Computed values

Ba3Ag3Ga8 (space group Immm) by r²SCAN -> ⟨ε_2^inter⟩ (800–2500 nm) 31
NiPdGe₂ (space group Pmn2₁, no. 31) by r²SCAN -> ⟨ε_2^inter⟩ (800–2500 nm) 27